First-principles data

r2SCAN meta-GGA run on Ca2FeNbO6 (P4/mmm) finished: N(E) within ~0.2 eV of EF = 0.185 states/eV per atom, near-EF spin polarization = -18.07 %, largest single-site spin moment (m_max) = 3.788 μ_B
MACE-MPA-0 (machine-learned potential) run on Mg2SnTiO6 (P4/mmm) finished: E_form = -2.14 eV/atom